DFT results

| crystal | space group | system | functional | remark | result |
|---|---|---|---|---|---|
| bare CoSi2(111), ending in a Si-Co-Si trilayer | - | Cl atom (bonded to Mo, and to Si of the surface; one of 2 alike) of intact adsorbed MoCl5, coverage 0.91 per nm² | r2SCAN on r2SCAN+rVV10 geometries | at best metastable, as a reacted form is lower | ground-state Bader charge of Cl -0.65 e; Bader atomic charge q(Cl) in the core-hole final state, hole charge counted -0.07 e; ΔN$_{Bader}$ of the adsorbate (core-hole state minus ground state, overestimates charge transfer) 0.57; spread of initial-state Cl 2p3/2 binding-energy shifts over like sites (maximum minus minimum) 0.09 eV |
| uncovered (111) face of rhodium | - | Cl atom (bonded to Ga, and to Rh of the surface; one of 2 alike) of intact adsorbed GaCl3, coverage 1.01 per nm² | r2SCAN on r2SCAN+rVV10 geometries | at best metastable, as a reacted form is lower | ground-state Bader charge of Cl -0.50 e; Bader atomic charge q(Cl) in the core-hole final state, hole charge counted 0.00 e; ΔN$_{Bader}$ of the adsorbate (core-hole state minus ground state, overestimates charge transfer) 0.63 |
| Si(100)-(2×1):H,OH with one of each on every dimer and all OH along the same edge of the row | - | Cl atom (bonded to In; one of 3 alike) of intact adsorbed InCl3, coverage 0.85 per nm² | r2SCAN on r2SCAN+rVV10 geometries | the surface is metastable, as it has a lower form; less sure, as electrons probably drifted into a level that the hole pulls down | Bader atomic charge q(Cl) in the core-hole final state, hole charge counted 0.12 e; ΔN$_{Bader}$ of the adsorbate (core-hole state minus ground state, overestimates charge transfer) 0.17 |
| 0.25 ML O(hcp)/Ru(0001)-(2×2) | - | Cl atom (bonded to W, and to Ru of the surface; one of 2 alike) of intact adsorbed WCl5, coverage 0.99 per nm² | r2SCAN on r2SCAN+rVV10 geometries | - | ground-state Bader charge of Cl -0.51 e; Bader atomic charge q(Cl) in the core-hole final state, hole charge counted 0.00 e; ΔN$_{Bader}$ of the adsorbate (core-hole state minus ground state, overestimates charge transfer) 0.72 |
| AlN(0001), with OH on three in four of the top Al atoms and H2O on the rest | - | Cl atom (bonded to Mo; one of 2 alike) of intact adsorbed MoO2Cl2, coverage 1.00 per nm² | r2SCAN on r2SCAN+rVV10 geometries | the slab has an unscreened polarization field; the surface is metastable, as it has a lower form; less sure, as electrons probably drifted into a level that the hole pulls down | Bader atomic charge q(Cl) in the core-hole final state, hole charge counted 0.12 e; ΔN$_{Bader}$ of the adsorbate (core-hole state minus ground state, overestimates charge transfer) 0.22 |
| additional Cl atom in a-W$_{4}$N | - | in one cell, at the highest saddle of the easiest endless path, with nearby atoms W 2.29, W 2.33, W 2.37, N 2.58, W 2.58, W 2.83, W 2.90 Å away | r2SCAN meta-GGA | a learned potential made the glass | net Bader charge of the chlorine atom -0.83 e; approximate volume change per added Cl atom 14.4 Å3; largest displacement magnitude among host atoms (on W) 1.15 angstrom |
| aminated m-HfO$_{2}$(001) (3.8 μ-NH$_{2}$ nm⁻², 3.8 μ-OH nm⁻²) | - | Cl atom (bonded to Cl, and to N and Hf of the surface) of intact adsorbed Cl2, coverage 0.95 per nm² | r2SCAN on r2SCAN+rVV10 geometries | the surface is metastable, as it has a lower form; at best metastable, as a reacted form is lower; a bond of the surface opens; less sure, as electrons probably drifted into a level that the hole pulls down | Bader atomic charge q(Cl) in the core-hole final state, hole charge counted 0.30 e; ΔN$_{Bader}$ of the adsorbate (core-hole state minus ground state, overestimates charge transfer) 0.40 |
| bare Pt(111) | - | Cl atom (in Cl3Ti; bonded to Ti) of the adsorbed product of the step TiCl4 → TiCl3* + Cl*, coverage 0.94 per nm² | r2SCAN on r2SCAN+rVV10 geometries | the program warned about the relaxation's electronic state; the product may have lower forms | ground-state Bader charge of Cl -0.53 e; Bader atomic charge q(Cl) in the core-hole final state, hole charge counted 0.05 e; ΔN$_{Bader}$ of the adsorbate (core-hole state minus ground state, overestimates charge transfer) 0.65 |
| sphalerite-type ZnS(110) with one H$_{2}$S for each top-layer Zn, one third of them dissociated into SH and H | - | Cl atom (in Cl5Si2; bonded to Si; accepting an H bond from S; one of 5 alike) of the adsorbed product of the step S-H* + Si2Cl6 → S-Si(SiCl3)Cl2* + HCl (SiCl3 = trichlorosilyl), coverage 0.82 per nm² | r2SCAN on r2SCAN+rVV10 geometries | the surface is metastable, as it has a lower form; the product may have lower forms | ground-state Bader charge of Cl -0.74 e; Bader atomic charge q(Cl) in the core-hole final state, hole charge counted -0.01 e; ΔN$_{Bader}$ of the adsorbate (core-hole state minus ground state, overestimates charge transfer) 0.19; spread of initial-state Cl 2p3/2 binding-energy shifts over like sites (maximum minus minimum) 0.21 eV |
| (111)-oriented TiN with one NH on every N site of the next growth layer | - | Cl atom (in BCl2; bonded to B; accepting 2 H bonds from N; one of 2 alike) of the adsorbed product of the step N-H* + BCl3 → N-BCl2* + HCl, coverage 1.08 per nm² | r2SCAN on r2SCAN+rVV10 geometries | an idealized termination; the product may have lower forms; the hole is probably overscreened in this small cell | Bader atomic charge q(Cl) in the core-hole final state, hole charge counted -0.05 e; ΔN$_{Bader}$ of the adsorbate (core-hole state minus ground state, overestimates charge transfer) 0.45 |
| amorphous InGaZnO$_{4}$ with 6.9 OH groups/nm² | - | Cl atom (in Cl2HOSi; bonded to Si; one of 2 alike) of the adsorbed product of the step O-SiCl3* + H2O → O-SiCl2(OH)* + HCl (earlier: SiCl4 binds at O-H and loses Cl as HCl), coverage 0.86 per nm² | r2SCAN on r2SCAN+rVV10 geometries | one small patch, and a learned potential made the glass; the surface is metastable, as it has a lower form; the product may have lower forms | ground-state Bader charge of Cl -0.76 e; Bader atomic charge q(Cl) in the core-hole final state, hole charge counted 0.04 e; ΔN$_{Bader}$ of the adsorbate (core-hole state minus ground state, overestimates charge transfer) 0.13 |
| uncovered (110) face of tantalum | - | Cl atom (in Cl3W; bonded to W, and to 3 Ta of the surface; one of 3 alike) of the adsorbed product of the step WCl4* → WCl3* + Cl* (earlier: WCl5 dissociates at its bond to Cl), coverage 0.81 per nm² | r2SCAN on r2SCAN+rVV10 geometries | the product may have lower forms | ground-state Bader charge of Cl -0.72 e; Bader atomic charge q(Cl) in the core-hole final state, hole charge counted -0.20 e; ΔN$_{Bader}$ of the adsorbate (core-hole state minus ground state, overestimates charge transfer) 0.64; spread of initial-state Cl 2p3/2 binding-energy shifts over like sites (maximum minus minimum) 0.32 eV |
| pristine α-Al$_{2}$O$_{3}$(0001) | - | Cl atom (bonded to Nb, and to Al of the surface; one of 3 alike) of intact adsorbed NbCl5, coverage 0.73 per nm² | r2SCAN on r2SCAN+rVV10 geometries | at best metastable, as a reacted form is lower | ground-state Bader charge of Cl -0.66 e; Bader atomic charge q(Cl) in the core-hole final state, hole charge counted 0.01 e; ΔN$_{Bader}$ of the adsorbate (core-hole state minus ground state, overestimates charge transfer) 0.22; spread of initial-state Cl 2p3/2 binding-energy shifts over like sites (maximum minus minimum) 0.23 eV |
| copper dialuminide | I4/mcm, No. 140 | single Cl atom in the aluminum vacancy (V_Al), shifted away from the vacancy centre,, θ phase structure, 96-site supercell | r2SCAN meta-GGA | the lone Cl has another site of nearly the same energy | Cl Bader charge -1.04 e; shortest chlorine-aluminum distance 2.39 angstrom; displacement of Cl from the ideal lattice site 1.30 angstrom; coordination number of Cl 3; defect relaxation volume 14.5 Å3; lowest principal component of the defect's elastic dipole 6.7 eV |
| additional Cl atom in a-Ta$_{75}$Si$_{25}$ | - | in one cell, at the most stable site, with nearby atoms Ta 2.41, Ta 2.42, Ta 2.45, Ta 2.54, Ta 2.57, Si 2.74, Si 2.75 Å away | r2SCAN meta-GGA | a most stable site has a host atom moved to another place, and a lower one may have been missed; a learned potential made the glass | net Bader charge of the chlorine atom -0.97 e; approximate volume change per added Cl atom 18.5 Å3; largest displacement magnitude among host atoms (on Si) 4.55 angstrom |